Computed values

According to a dielectric-dependent hybrid + SOC, β-Al0.25Ga1.75O3/β-Al1.5Ga0.5O3 on β-Al1.25Ga0.75O3(010) (remark: this method failed a lab check: barrier for holes) has a VBM of the first layer relative to the second layer of 0.189 eV.